HISS gives Cd3HgS2Se2 (No. 160) a bulk modulus of 59 GPa.

PBEsol predicts that Y3RuAu2 (No. 123) has a bulk modulus of 105 GPa.

PBEsol gives Au7Cu (No. 69) a bulk modulus of 173 GPa.

PBEsol predicts that MgAgZn4Al6 (No. 12) has a bulk modulus of 81 GPa.

LDA gives SrSn3Se4 (No. 221) a bulk modulus of 59 GPa.

HSE06 gives RuNiCuAl3 (No. 99) a bulk modulus of 160 GPa.

MACE-MPA-0 (machine-learned potential) predicts that TaVC2 (Pmmn) has a bulk modulus of 316 GPa.

PBEsol predicts that ScAgSn2 (No. 123) has a bulk modulus of 81 GPa.

LDA gives Cd2HgZnTe4 (P-4m2) a bulk modulus of 49 GPa.

SevenNet-0 (machine-learned potential) gives CaCd3Zn (No. 107) a bulk modulus of 40 GPa.

PBEsol predicts that CoIn2SnBi (No. 156) has a bulk modulus of 58 GPa.

MACE-MPA-0 (machine-learned potential) gives ZrFe2Ga (Fm-3m) a bulk modulus of 135 GPa.

r2SCAN gives Na2CdZn3AlGaS8 (No. 1) a bulk modulus of 59 GPa.

MACE-MPA-0 (machine-learned potential) predicts that TiFe2Co2Au (No. 44) has a bulk modulus of 181 GPa.

PET-MAD-S 1.6 (machine-learned potential) gives SrCa3Pt6Zn2 (R3m) a bulk modulus of 110 GPa.

r2SCAN gives B2 ScIr (No. 221) a bulk modulus of 181 GPa.